First-principles data

| formula | symmetry | case | method | remark | result |
|---|---|---|---|---|---|
| surface reaction SiH2I2* → SiH2I* + I* over Si-terminated NiSi2(111) with a preadsorbed I density of 6.1 per nm² | - | 1.15 nm² of surface per periodic cell | RPBE//rev-vdW-DF2 | the reactant is unbound in this method, so this means little | energy barrier for the surface reaction from the adsorbed initial state 1.48 eV |
| molybdenite (MoS2) | P63/mmc, #194 | selenium-rhenium pair (Se_{S}–Re_{Mo}), 2H polytype, at the measured lattice, charge +1, atom: Re with 5 S at 2.38 Å and 1 Se at 2.50 Å, part of the defect | r²SCAN ΔSCF | such values missed their lab check, which had only other elements; the frozen core may make Re's shifts too large | ΔE_B(Re 4f) relative to Re_Mo (q = +1) -0.09 eV; initial-state contribution to the Re 4f core-level shift relative to substitutional Re on the Mo site in charge state +1 -0.08 eV; final-state contribution to the Re 4f core-level shift relative to Re on the Mo site in charge state +1 -0.01 eV |
| heavily Se-doped 4H-SiC (P6_3mc) with 2.78% substitution on the C sublattice (1.3×10²¹ cm⁻³) | - | periodic array of neutral dopants, hexagonal site beside 4 Si, at the undoped r2SCAN lattice, site symmetry m, no SOC | TASK on r²SCAN geometries | not checked against measurements; another form is close in energy, and other methods may prefer it | valence band edge shift due to doping (lowest split component) -0.033 eV; share of the valence-band-edge spectral weight in the lowest split level 48 %; doping-induced shift of the second-lowest sublevel of the split valence band edge 0.031 eV; spectral weight carried by the second-lowest component of the split valence band maximum 44 % |
| amorphous In-Ga-Zn oxide (In:Ga:Zn = 3:2:1) | - | Ga atom (bonded to 4 O; 2.77 Å from the defect) at interstitial H (charge -1; as a hydroxyl; nearest metals In at 2.6 Å, Zn at 2.6 Å, In at 2.7 Å, Ga at 2.8 Å and Ga at 3.0 Å) | HSE06 on r²SCAN geometries | such values missed their lab check; a learned potential made the glass; it may ionize in a larger cell; metals trap two of the electrons, and in HSE06 such forms are almost never as stable as charge +1 | C_Q(⁷¹Ga) -18.1 MHz |
| reaction Ru(cymene)(chd)* → Ru(cymene)* + chd* on Ru(0001) precovered with 5.0 O per nm² | - | 1.59 nm² cell, chd: 1,3-cyclohexadiene, cymene: p-cymene | optB88-vdW//rev-vdW-DF2 | the same calculation in rev-vdW-DF2 missed its lab check on clean surfaces' barriers; the barrier may be too high, as the path starts above the reactants' lowest state; the path may rise further; any barrier to entering the layer is left out; only an estimate, as no saddle converged | E_TS relative to the gas-phase reactant -0.11 eV |
| an extra Ru atom in amorphous GeO2 | - | charge +1, mean over cells | HSE06 on r²SCAN geometries | not checked against measurements; a learned potential made the glass; an electronic state is unsure | barrier for 10 Å migration out of its deepest site 2.16 eV |
| clean β-Ga2O3(010) surface | - | O atom (in O2; bonded to O, and to Ga of the surface; accepting an H bond from O; one of 2 alike) of reacted H2O2 (split into O2 (on Ga) and 2 × H (on O)), at a coverage of 0.73/nm² | HSE06 ΔSCF on r²SCAN+rVV10 geometries | not checked against measurements; the surface is metastable, as it has a lower form; other products may be lower; less sure, as electrons probably drifted into a level that the hole pulls down | chemical shift ΔE_b of the O 1s photoelectron line, referred to O attached to H and a second O in gas-phase H2O2 -3.31 eV |
| AlI3 on Al/Co-terminated CoAl(110) in the presence of preadsorbed CO (6.6 × 10¹⁴ cm⁻²) | - | 0.91 nm² of surface per periodic cell | r²SCAN+rVV10//rev-vdW-DF2 | the same calculation in rev-vdW-DF2 missed its lab check on clean surfaces; an adsorbate has partly split; it may split as it lands; a ligand has nearly left the adsorbed molecule; the slab's lower magnetic state isn't used; it binds differently on the clean surface | change in adsorption energy relative to the clean surface (positive = weaker binding) 2.21 eV |